First-principles data

The (001) surface of W4AlSe8 (F-43m) (10.1 Å film) was studied in DFT (r2SCAN), where its work function equals 4.7 eV. Within DFT-PBEsol, the (100) surface of BaRh2GeP (I4mm) (6.0 Å film) is found to have a work function of 3.5 eV.